Task: estimate the PBE0 result for Lu substituting for Hf paired with Sr substituting for Hf in monoclinic hafnium(IV) oxide (space group P21/c) (remark: the host may rearrange around Lu_Hf–Sr_Hf(-1); the host may rearrange around Sr_Hf(0)).
Answer: complex binding energy for Lu_Hf^{-1} + Sr_Hf^{0} ⇌ (Lu_Hf-Sr_Hf)^{-1} (energy released on pairing) 0.57 eV